DFT results

We ran r2SCAN-D4//ωB97X-D3(BJ) on the vapor-phase ligand metathesis of GaH₂(C₂H₅) with AlH₃ giving GaH₃ and AlH₂(C₂H₅) (remark: not checked against measurements) and found that its 298 K reaction enthalpy is -8.9 kJ mol⁻¹.

When the H-elimination step cyclo[CH(CH₃)CH₂CH₂CH₂CH₂]* → cyclo[C(CH₃)CH₂CH₂CH₂CH₂]* + H* on a HfN(100) slab with Hf/N termination is calculated with rev-vdW-DF2, the C-H bond length in the transition state (breaking bond) is 1.55 Å, the TS imaginary mode frequency with a frozen slab (absolute value) is 1034 cm⁻¹, the net Bader charge on the adsorbate in the activated complex is -0.30 e and the ZPE difference between transition state and initial state is -0.16 eV.

We ran DFT-HSE06 on a phosphorus–carbon defect pair (P_C–Cᵢ) in 4H-silicon carbide [P6₃mc] (at a hexagonal (h) C lattice site, total spin moment 0 μB in the +1 charge state and 1 μB in the 0 charge state) (remark: may be a broken-symmetry spin state; it has rearranged away from the named sites) and found that its (0/1+) donor level above the valence band is 2.12 eV and its (0/1+) donor level below the conduction band is 1.02 eV.

We ran r2SCAN+rVV10 on the layered hexagonal polymorph of AlN (kept unbuckled) containing 2.08% silicon in its cation sublattice and 2.08% carbon in its anion sublattice (fully relaxed, single Al₄₇SiCN₄₇ SQS) and found that its Bader charge of Al (average) is 2.53 e, its Bader charge of Si (average) is 3.09 e, its Bader charge of N (average) is -2.53 e and its Bader charge of C (average) is -3.13 e.

When an interstitial zinc atom (Znᵢ) in vanadium mononitride [P-6m2] is calculated with DFT-r2SCAN (remark: not checked against measurements; a structure wasn't relaxed in its final electronic state), the solution energy of Zn relative to bulk Zn is 9.81 eV.

We ran PBEsol on r2SCAN geometries on Nb on Cu's site in amorphous Cu50Ta50 (mean over sites) (remark: the same calculation in r2SCAN missed its lab check; a learned potential made the glass; only 1 site gave a value; sites were chosen for an easy hop of the host's atom) and found that its vacancy-mechanism activation energy referenced to Cu self-diffusion, ΔE_m − E_b with E_b positive for attraction is -0.34 eV.

We ran LC-ωPBE-D3(BJ)/SMD//B3LYP-D4 on aqueous-phase rupture of the Ge–O linkage in Ge(OH)₃-OSiH₃, a cluster mimicking the oxide on SiGe, by the HF₂⁻ anion (no extra explicit waters, [etchant] = 1 mol/L, by an associative mechanism) (remark: this method missed its lab check; with so few waters the barrier may be far off) and found that its ΔG‡(25 °C, largest rise from reactants or any earlier minimum) is 31.7 kJ mol⁻¹ and its base-10 logarithm of the per-bond Eyring rate in s⁻¹ at 25 °C and an etchant concentration of 1 mol L⁻¹ is 7.2.

We ran harmonic transition-state theory on RPBE//rev-vdW-DF2 on scission of surface-bound CH₂CCH into surface-bound CH₂C and CH on the Al/Ru termination of RuAl(110) and found that its base-10 logarithm of the forward reaction rate constant in s⁻¹ at 200 °C is 3.0, its base-10 logarithm of the forward reaction rate constant in s⁻¹ at 300 °C is 4.7, its base-10 logarithm of the forward reaction rate constant in s⁻¹ at 400 °C is 6.0 and its log10 of the reverse rate constant in s⁻¹ at 300 °C, per site at unit coverages is -0.2.

When an In atom (bonded to 6 O; 3.47 Å from the defect) at an O vacancy holding two H (charge 0; as two H on metals; the missing O was bonded to 1 In, 2 Ga and 1 Zn; nearest metals Ga at 1.7 Å, Zn at 1.8 Å, In at 2.2 Å, Ga at 3.1 Å and In at 3.7 Å) in amorphous mixed oxide of indium, gallium and zinc in the atomic proportions 2:1:1 is calculated with HSE06 on r2SCAN geometries (remark: such values missed their lab check, which had only other elements; a learned potential made the glass), the ¹¹⁵In nuclear quadrupole coupling constant (C_Q) is 206 MHz.

We ran r2SCAN molecular dynamics on the recoil ejection of TiF from the surface of F/TiN(100) at a coverage of 1.4 atoms/nm² on the initially bare surface (TiF with 5 Ti-N bonds to the surface given 8.762 eV of translational energy straight out along the normal, its Ti starting 1.83 Å under the highest atom, single run in a 0.71 nm² cell at 0 K) and found that its normal component of the TiF kinetic energy after 10.25 fs is 8.03 eV, its normal component of the TiF kinetic energy after 22 fs is 6.09 eV, its normal component of the TiF kinetic energy after 35.47 fs is 3.82 eV, its normal component of the TiF kinetic energy after 51.57 fs is 2.22 eV, its normal component of the TiF kinetic energy after 74.03 fs is 1.31 eV and its normal component of the TiF kinetic energy after 104.9 fs is 0.63 eV.

When AlH(CH3)2 adsorbed on Al-terminated Al3Ti(110) precovered with 10.0 Cl per nm² (1.4 nm² cell) is calculated with RPBE//rev-vdW-DF2 (remark: the same calculation in rev-vdW-DF2 missed its lab check on clean surfaces; the surface itself rearranges; an adsorbed state may be short-lived; the layer has a lower arrangement that the search missed; may include a further rebuilding of the surface; it binds differently on the clean surface), the weakening of adsorption relative to the clean surface (positive if weaker) is 0.38 eV.

When a beryllium–titanium defect pair (Be_Al–Ti_Al) in aluminum nitride (charge +1, spin 1/2, about Cs symmetry, nucleus: Al with 4 N at 1.87 to 1.89 Å, 1.89 Å from the atom with the most spin) is calculated with r2SCAN on HSE06 geometries (remark: the isotropic part lacks core polarization), the a_iso(²⁷Al) is -27.7 MHz and the axial part b of the aluminum-27 hyperfine interaction (A∥ = A_iso + 2b) is 0.85 MHz.

We ran r2SCAN on r2SCAN+rVV10 geometries on a C atom (bonded to 3 H and C) of intact adsorbed acetic acid on fluorinated anatase TiO2(101), with 5.2 terminal F and 5.2 bridging F per nm² (coverage 0.86 per nm²) and found that its atoms-in-molecules (AIM) charge on C in the ground state is 0.01 e, its Bader charge on core-ionised C, counting the hole's positive charge is -1.13 e and its Bader electron gain ΔN of the adsorbate in response to core ionization (overestimates the transferred charge) is 0.13.

When gaseous MoH(SiH3)2Cp(CO)2 is calculated with ωB97X-D3(BJ), the total dipole moment is 4.49 D.

We ran r2SCAN+rVV10 on the etch step (*N)Si(OH)3 + H2O(g) → *NH + Si(OH)4(g) (H2O breaking the last Si-N back bond, with a neighbouring group of the surface as the proton's relay; once the site has reacted with 2 H2O) on amorphous Si₃N₄ with NH₂ and NH surface densities of 4.3 and 4.3 nm⁻² (reaction site: Si, initial bonds to O: 1.63, 1.64 and 1.64 Å, to N: 1.71 Å, bond broken: 1.71 Å, cell area: 1.16 nm²) (remark: this method missed its lab check on barriers; a lower path may exist; its edge-sharing tetrahedra may be unusually reactive; one patch of a glass that a learned potential made; one site of one small amorphous model; the surface is metastable, as it has a lower form) and found that its activation energy from the adsorbed state is 3.75 eV, its E(TS) − E(separated reactants) is 3.06 eV and its reverse activation barrier with respect to the adsorbed final state is 3.51 eV.

When zirconium at the coincidence-lattice interface between Cu(111) and the C-terminated (-1-1-1) face of cubic 3C-SiC (1 solute per 0.72 nm², 13:9 surface unit cell match, twist angle 13.9°, SiC strain -1.4% and -1.4%) is calculated with DFT-r2SCAN (remark: not checked against measurements; an idealized interface, with no sites tried inside the SiC), the free-surface segregation energy of a solute from a substitutional site in bulk Cu to the Cu fracture surface (negative if bound) is -0.39 eV.